Simulation summary

Within PET-OMAD-S (machine-learned potential), GeSi<sub>2</sub>N<sub>4</sub> in Pm, monoclinic (biaxially strained by -3.6% in the (100) plane) is found to have a total energy per atom referenced to zero strain of 37.57 meV/atom and an average in-plane normal stress (+ tensile, − compressive) of -15.50 GPa.
RuCoSi<sub>2</sub> in P4/mmm, tetragonal (pressurized to 6 GPa) was studied in DFT-PBEsol, where its unit-cell edge length a equals 2.853 angstrom, its lattice parameter c equals 5.485 angstrom, its mass density equals 8.037 g/cm³, its average distance from each atom to its closest neighbor equals 2.415 angstrom, its minimum first-shell distance around Ru equals 2.492 angstrom and its longest Ru bond length in the first coordination shell equals 2.853 angstrom.
Within DFT-PBEsol, In<sub>4</sub>Ga<sub>2</sub>NAs<sub>5</sub> in C2, monoclinic is found to have a formation energy per atom of -0.13 eV per atom.
Within DFT-PBEsol, Pb2SeTe in Pmc21 is found to have a formation energy per atom of -0.38 eV per atom.
In2GaP3 in Imm2 (-1.6% uniaxial strain along [001]) was studied in PET-OMat-S (machine-learned potential), where its lowest optical phonon frequency at Γ (imaginary shown as negative) equals 66.97 cm-1.
Within DFT-r2SCAN, Rb3V2O2F7 in C2/c is found to have a net magnetization of 0.14 Bohr magnetons per atom.
Fe<sub>2</sub>Pt<sub>3</sub>Ni<sub>3</sub> in P4mm, tetragonal (uniaxially strained by -1% along [001]) was studied in DFT-PBEsol, where its unit-cell edge length a equals 3.752 angstrom, its lattice parameter c equals 7.120 angstrom, its mass density equals 14.46 g/cm³, its average distance from each atom to its closest neighbor equals 2.512 angstrom, its minimum first-shell distance around Fe equals 2.446 angstrom and its longest Fe bond length in the first coordination shell equals 2.742 angstrom.
Within DFT-PBE, TbCrMn<sub>11</sub> in Imm2, orthorhombic is found to have a unit-cell edge length a of 4.658 angstrom, a cell length b of 8.331 angstrom and a lattice parameter c of 8.279 angstrom.
A sheet of CuZnPCl (on the lattice of MnZnPCl) was studied in DFT-PBE, where its density of electronic states g(E) within roughly 0.2 eV on either side of the Fermi level equals 0.903 states/eV per atom, its degree of spin polarisation around E<sub>F</sub> equals -60.44 % and its largest local spin magnetic moment μ<sub>spin</sub> equals 0.207 μB.
Within SCAN, Cu2NF in P-4m2 (+3% biaxial strain in the (001) plane) is found to have a density of electronic states g(E) within roughly 0.2 eV on either side of the Fermi level of 0.345 states/eV per atom and an average v<sub>F</sub> of 3.489 10⁵ m/s.
Na<sub>3</sub>Ag<sub>2</sub>F<sub>5</sub> in Immm, orthorhombic (uniaxially strained by -1% along [001]) was studied in DFT-PBE, where its average volume per atom equals 14.3 Å^3/atom.
Within DFT-PBE, alpha-potassium hydrogen fluoride (uniaxially strained by -1.5% along [100]) is found to have a theoretical direct band gap of 6.958 eV.
GeSi<sub>7</sub> in Amm2, orthorhombic was studied in DFT-r2SCAN, where its theoretical direct band gap equals 0.849 eV.
Ni<sub>2</sub>PAs in P-6m2, hexagonal (biaxially strained by +2% in the (0001) plane) was studied in DFT-PBEsol, where its unit-cell edge length a equals 3.567 angstrom, its lattice parameter c equals 4.828 angstrom, its mass density equals 6.971 g/cm³, its average distance from each atom to its closest neighbor equals 2.367 angstrom, its minimum first-shell distance around Ni equals 2.346 angstrom and its longest Ni bond length in the first coordination shell equals 2.482 angstrom.
PdNi<sub>2</sub> in Immm, orthorhombic (NSP calculation) was studied in DFT-PBE (remark: doubtful), where its density of electronic states g(E) within roughly 0.4 eV on either side of the Fermi level equals 2.068 states/eV per atom.
Within DFT-r2SCAN, ZrTaC<sub>2</sub> in P4/mmm, tetragonal is found to have a formation energy per atom of -0.91 eV per atom.
Within DFT-PBEsol, TaRuRhCo in Pmmm, orthorhombic (uniaxially strained by -3% along [010]) is found to have a unit-cell edge length a of 3.793 angstrom, a cell length b of 3.657 angstrom, a lattice parameter c of 3.840 angstrom, a mass density of 13.84 g/cm³, an average distance from each atom to its closest neighbor of 2.634 angstrom and a minimum first-shell distance around Ta of 2.634 angstrom.
Within revPBE, BaNiS<sub>2</sub> in P4/nmm, tetragonal is found to have a density of electronic states g(E) within roughly 0.2 eV on either side of the Fermi level of 0.481 states/eV per atom.
SnGeO<sub>2</sub> in Cmc2<sub>1</sub>, orthorhombic was studied in rev-vdW-DF2, where its theoretical energy gap equals 1.51 eV.
CdZnS2 in P3m1 (-2.4% uniaxial strain along [0001]) was studied in GLLB-SC, where its theoretical energy gap equals 2.84 eV.
Within optB86b-vdW, Al<sub>4</sub>Se<sub>3</sub>S in P3m1, trigonal is found to have a direction-averaged hole mass m<sub>h</sub> (harmonic mean) of 0.453 m_e.
Hf<sub>3</sub>Nb<sub>5</sub>C<sub>2</sub>N<sub>6</sub> in Amm2, orthorhombic (biaxially strained by +2% in the (001) plane, cell otherwise fixed) was studied in DFT-r2SCAN, where its density of electronic states g(E) within roughly 0.4 eV on either side of the Fermi level equals 0.324 states/eV per atom, its total energy per atom referenced to zero strain equals 18.14 meV/atom and its average in-plane normal stress (+ tensile, − compressive) equals 12.59 GPa.
Bi<sub>8</sub>Se<sub>3</sub>S in P3m1, trigonal was studied in PBEsol+D3, where its theoretical energy gap equals 0.00 eV.
Within MACE-MPA-0 (machine-learned potential), Ge<sub>5</sub>S<sub>2</sub>Se<sub>3</sub> in C2/m, monoclinic is found to have a bulk elastic modulus of 64 GPa.